Crystal, Space group, Theory, ΔH_f [eV/atom], observed
CsNbF6, R-3, r2SCAN meta-GGA, -3.43, -
Na11Li5Ba14N6, "F-43m, cubic", r2SCAN meta-GGA, -0.30, -
Na2AcIO6, P21/c, r2SCAN meta-GGA, -1.78, -
Y3Mg3PdCuZn, "P-6, hexagonal", r2SCAN meta-GGA, -0.41, -
FeCuGe, "P4/nmm, tetragonal", r2SCAN meta-GGA, 0.06, -
Nb6RuPd, "Pm-3, cubic", r2SCAN meta-GGA, -0.20, -
Ba2PdAs2, "C2/m, monoclinic", r2SCAN+rVV10, -1.13, -
At2Br, "C2, monoclinic", r2SCAN+rVV10, -0.08, -
Ta4Nb4Au, I4/mmm, r2SCAN meta-GGA, -0.07, -
Ba6Sr2Pd, "Fm-3m, cubic", r2SCAN meta-GGA, -0.16, -
CuZn2TeO6, "P21/c, monoclinic", r2SCAN+U, -1.33, -
Ag6TaF12, "R-3, rhombohedral", r2SCAN meta-GGA, -1.91, -
Fe2AlGe, "P4/mmm, tetragonal", r2SCAN meta-GGA, 0.02, -
HfOsAs, "P-62m, hexagonal", r2SCAN meta-GGA, -0.62, -
Sr5CaAl2O8F2, "Fmm2, orthorhombic", r2SCAN meta-GGA, -3.36, -
Y3Ru2Ga3, "Cmcm, orthorhombic", r2SCAN meta-GGA, -0.65, -
Mn3(PO4)2, "P21/c, monoclinic", r2SCAN+U, -2.43, "Mn3(PO4)2 (phase not stated): formation enthalpy = -3116.7 kJ/mol, or -2.4848 eV/atom (298 K, crystalline)"
K4BiPu3O12, "I4/mmm, tetragonal", r2SCAN meta-GGA, -2.43, -
Pd3Zn10, "Cm, monoclinic", r2SCAN meta-GGA, -0.35, -
Mn3Cr(PO4)6, R3, r2SCAN+U, -2.10, -
K2PaWO6, "Fm-3m, cubic", r2SCAN meta-GGA, -2.79, -
Ho3Co2Zn4, C2/m, r2SCAN meta-GGA, -0.25, -
TiAl5, Cmmm, r2SCAN meta-GGA, -0.21, -
Hf2ZrNi4As4, Pm, r2SCAN meta-GGA, -0.81, -